Calculated properties

* Fr₃AuSn₄ [Pmmn]: r2SCAN field gradient Vzz (Au) -40.8 ×10²¹ V/m², field gradient's asymmetry (Au) 0.10, quadrupole coupling size (Au) 539 MHz, highest NQR line (Au) 270 MHz
* NiPtSb₄ [P2/m]: r2SCAN field gradient Vzz (Pt) -2.35 ×10²¹ V/m², field gradient's asymmetry (Pt) 0.36
* ZrRuPt₂ [P4/mmm]: r2SCAN field gradient Vzz (Zr) 0.07 ×10²¹ V/m², field gradient's asymmetry (Zr) 0.00, quadrupole coupling size (Zr) 0.294 MHz, highest NQR line (Zr) 0.088 MHz, field gradient Vzz (Ru) -3.48 ×10²¹ V/m²
* Ag4AuTe5 [I4/m]: r2SCAN+rVV10 field gradient Vzz (Au) 5.97 ×10²¹ V/m², field gradient's asymmetry (Au) 0.00, quadrupole coupling size (Au) 79.0 MHz, highest NQR line (Au) 39.5 MHz